DFT results

amorphous SiO2 surface with a coverage of 4.1 OH/nm², etch step (*O)3SiCl + HCl(g) + H2O(g) → (*O)2SiCl2 + *OH + H2O(g) (HCl breaking the Si-O back bond, with H2O as the proton's relay), Si center with bond distances of 1.60, 1.62 and 1.64 Å to O and 2.04 Å to Cl before reaction, 1.64 Å bond cleaved, 1.45 nm² simulation cell
functional: r2SCAN+rVV10
remark: this method missed its lab check on barriers; one patch of a glass that a learned potential made; one site of one small amorphous model; the reference surface relaxed to a lower form; the surface is metastable, as it has a lower form
reaction barrier measured from the adsorbed initial state: 1.14 eV
relative TS energy (separated reactants = 0): 0.00 eV
E(TS) − E(adsorbed products): 1.73 eV

Si(111) capped by a monolayer of H, one on each topmost Si, etch step (*Si)GeH3 → *SiH + GeH2(g) (GeH2 leaving), cell area 1.15 nm²
functional: r2SCAN+rVV10
remark: this method missed its lab check on barriers; a lower path may exist; the products lie above the transition state; the saddle covers only part of the step
activation energy Ea: 1.46 eV
overall barrier including desorption (largest rise from any state to a later one): 2.29 eV

OH-terminated amorphous Al2O3 (7.2 OH nm⁻²), reaction O-H* + Ru(C6H6)(chd) → O-Ru(C6H6)(chd·H)* (Ru(C6H6)(chd) = (benzene)(1,3-cyclohexadiene)ruthenium), supercell area of 1.11 nm²
functional: ωB97M-V//r2SCAN+rVV10
remark: r2SCAN+rVV10 missed its lab check on barriers; a lower path may exist; includes a surface proton's move; one patch of a glass that a learned potential made; other bonds change too; the slab has a lower form
energy barrier with respect to the adsorbed state: 0.86 eV

otherwise H-covered Si(001)-2×1, with its top two layers of Ge, reaction B2H6(g) → BH3* + BH3(g) (dissociative adsorption) at the two atoms of one dimer (bare Ge and bare Ge), 2.36 nm² cell
functional: RPBE//r2SCAN+rVV10
remark: r2SCAN+rVV10 missed its lab check on barriers; a lower path may exist; the products lie above the transition state; the saddle covers only part of the step
activation energy with respect to the adsorbed reactant: 0.52 eV
saddle-point energy relative to the separated reactants: 0.73 eV
overall energy barrier including desorption (largest rise from any state to a later one): 1.06 eV

OH/NH-terminated β-Si3N4(0001) (6.0 OH/nm², 6.0 NH/nm²), etch step (*N)2(*NH)Si(OH) + HF(g) → (*N)(*NH)SiF(OH) + *NH (HF breaking the Si-N back bond (to *N)), in-plane cell area of 1.50 nm²
functional: HSE06-D3(BJ)//r2SCAN+rVV10 with a CCSD(T) cluster correction
remark: r2SCAN+rVV10 missed its lab check on barriers; the surface is metastable, as it has a lower form
reaction barrier measured from the adsorbed initial state: 1.36 eV
relative TS energy (separated reactants = 0): 0.94 eV
reverse activation barrier: 0.88 eV

bare Cu(100) slab, reaction Hf(NEtMe)4 → Hf(NEtMe)3* + NEtMe* (Hf(NEtMe)4 = tetrakis(ethylmethylamido)hafnium), supercell area of 1.01 nm²
functional: RPBE//r2SCAN+rVV10
remark: r2SCAN+rVV10 missed its lab check on barriers; crowded by its periodic images
energy barrier with respect to the adsorbed state: 0.76 eV
ETS − E(separated reactants): 2.44 eV

bare Mo(110) slab, reaction C5H14NSi* + H2 → SiMe3(NMe2) + H* at a full inhibitor layer of (dimethylamino)trimethylsilane (bound by SiMe3(NMe2) → SiC5H14N* + ½ H2; 2.0 per nm²), supercell area of 1.54 nm²
functional: optB88-vdW//r2SCAN+rVV10
remark: r2SCAN+rVV10 missed its lab check on layers' densities and losses
energy barrier with respect to the adsorbed state: 0.17 eV
ETS − E(separated reactants): 0.12 eV
greatest barrier out of a local minimum on the reaction path: 1.12 eV
final-state energy with products adsorbed, relative to reactants at infinite separation: -0.51 eV
overall reaction energy, separated reactants to separated products: 0.58 eV
by-product desorption energy: 1.10 eV

amorphous TiO2 with 4.1 OH per nm², reaction O-H* + HfCp2Cl2 → O-Hf(C5H5)Cl2* + CpH (with further changes of bonds; HfCp2Cl2 = dichlorobis(cyclopentadienyl)hafnium), 1.46 nm² cell
functional: ωB97M-V//r2SCAN+rVV10
remark: r2SCAN+rVV10 missed its lab check on barriers; one patch of a glass that a learned potential made
energy barrier with respect to the adsorbed state: 1.01 eV
ETS − E(separated reactants): -0.51 eV